Simulation summary

- MoCo2B4 in Immm: r2SCAN meta-GGA resistivity times mean free path along worst axis 22.0 ×10⁻¹⁶ Ω m²
- Al$_{4}$FeSc$_{2}$Si$_{2}$ in I4/mmm: r2SCAN meta-GGA resistivity times mean free path along worst axis 27.0 ×10⁻¹⁶ Ω m²
- CuHf$_{3}$Rh$_{2}$ in P4/mmm: r2SCAN meta-GGA resistivity times mean free path along worst axis 43.0 ×10⁻¹⁶ Ω m²
- Cu$_{2}$MgNi in I4/mmm: r2SCAN meta-GGA resistivity times mean free path along worst axis 9.54 ×10⁻¹⁶ Ω m²
- BBaPRu$_{2}$ in I4mm: r2SCAN meta-GGA resistivity times mean free path along worst axis 59.0 ×10⁻¹⁶ Ω m²
- CoTaZr in Fddd: r2SCAN meta-GGA resistivity times mean free path along worst axis 26.1 ×10⁻¹⁶ Ω m²
- AgGe$_{2}$Zr$_{2}$ in P4/mbm: r2SCAN meta-GGA resistivity times mean free path along worst axis 59.3 ×10⁻¹⁶ Ω m²
- Ti4Ta2C3P3 in C2/c: r2SCAN meta-GGA resistivity times mean free path along worst axis 32.8 ×10⁻¹⁶ Ω m²